compound	case	method	remark	result
gas-phase reaction CrI2 → CrI + I	-	a collision-limit estimate on CCSD(T)//PBE0-D3(BJ)	not checked against measurements; the program warned about an electronic state	upper limit of log10 k∞ (k∞ in s⁻¹) at 200 °C -10.1; upper limit of log10 k∞ (k∞ in s⁻¹) at 300 °C -5.6; upper limit of log10 k∞ (k∞ in s⁻¹) at 400 °C -2.5
amorphous InGaZnO$_4$	O atom (of a hydroxyl; neighbours In at 2.18 Å (which has 5 O), In at 2.23 Å (6 O), In at 2.52 Å (6 O); H at 0.970 Å; 0.97 Å from the defect) at interstitial H (charge +1; as a hydroxyl; nearest metals In at 2.6 Å, In at 2.6 Å, In at 2.8 Å, Ga at 3.3 Å and In at 3.3 Å), 1 eV broadening, energy scale calibrated to ZnO's measured peak	LAK with a full core hole on r²SCAN geometries	not checked against measurements; a learned potential made the glass	O K-edge absorption intensity at the top of peak 1 of 3 (as a cross section) 1.74 Mb; absolute height of the 2nd of 3 peaks in the oxygen K-edge absorption spectrum 0.76 Mb; σ$_{peak}$ (O K-edge XAS, peak 3 of 3) 0.44 Mb
gaseous SOCl	name: chlorooxosulfur	B2GP-PLYP-D3(BJ)//ωB97X-D3(BJ)	not checked against measurements	vertical ionisation energy (VIE) 9.65 eV; adiabatic ionization energy (AIE) 9.51 eV; vertical electron affinity 1.42 eV
interstitial O in amorphous Ga-Zn-O with an Ga/Zn atomic ratio of 1/5	mean over sites	HSE06	a learned potential made the glass; not checked against measurements, and a related check on crystals missed; the RPA puts such levels lower in energy	(0/2-) CTL below the CBM 1.14 eV
Sc-doped wurtzite GaN with Sc on 16.7% of cation sites	(0001) film at -2% biaxial strain, one quasi-random Ga40Sc8N48 cell, uniform polarization reversal through the layered hexagonal structure	PBEsol	-	P$_s$ = ΔP/2 along the c axis 135.0 μC/cm²
Mo_2/4H-SiC(0001) with each topmost Si atom capped by one H	lowest form found, including any reaction with the surface	r²SCAN+rVV10	it reacts with the surface, and a lower structure may well be missing	minimum Mo–Mo distance within the cluster 2.10 Å; distance to the nearest surface H atom 1.73 Å; Bader net charge on the supported cluster (positive = electron-deficient) 1.25 e; net spin magnetization of the cluster by Hirshfeld partitioning 0.0 μ_B; adhesion energy relative to the free cluster frozen in its supported geometry (positive = bound) 2.78 eV
bare Mo(110) surface	reaction Cl* + SiMe3* → SiMe3Cl (ligand's removal by a reducing agent's fragment; following SiMe3Cl → SiMe3* + Cl*; the grafted Si is bonded to three Mo of the surface), 1.12 nm² cell	r²SCAN+rVV10	-	zero-point vibrational energy correction to the barrier height 0.01 eV; zero-point vibrational contribution to the energy of reaction to the separated products 0.03 eV
rock salt GaN with Zn on 33.3% of the cation sites and Ta on 16.7% of the cation sites	stress-free, one quasi-random Ga24Zn16Ta8N48 cell	r²SCAN+rVV10	-	unit-cell volume per cation site 19.91 Å^3
Ba-substituted anatase TiO$_2$ with 1 Ba on the Ti sublattice and 1 vacancy on the O sublattice per 12 f.u.	lowest arrangement found, stress-free, space group P1, the ideal anatase cell's axes a ≤ b	PBEsol	not checked against measurements; the anatase cell is partly reconstructed	a 3.502 Å; lattice constant b 3.724 Å; unit-cell dimension c 10.827 Å; cell volume per formula unit 35.27 Å^3; maximum deviation of the cell angles from 90° 2.5 degrees
clean (110) surface of NiAl	intact adsorbed MoOCl4, coverage 1.08 per nm²	r²SCAN on r²SCAN+rVV10 geometries	may be in another magnetic state; at best metastable, as a reacted form is lower	Φ_(surface+adsorbate) 5.64 eV
out-of-plane pair of neighboring N_S substitutions in unsupported monolayer 2H-MoS$_2$	-	HSE06	a lower bound, as the guest's own compounds aren't counted; not checked against measurements	defect formation energy in the neutral charge state, Mo-rich limit, N$_2$ gas as the N reservoir 0.94 eV; defect formation energy in the neutral charge state, S-rich limit, N$_2$ gas as the N reservoir 3.87 eV
gas-phase reaction WCl5 + cyclo[NHSiH2NHSiH2] → W(NHSiH2NHSiH2Cl)Cl4	second reactant: a molecular model of a silazane ring of two Si; surface modeled: silicon nitride	PBE0-D3(BJ)//ωB97X-D3(BJ)	not checked against measurements; a structure keeps a stray imaginary mode; strong spin-orbit coupling is left out	enthalpy of the doublet transition state relative to the separated reactants at 298 K -68.9 kJ/mol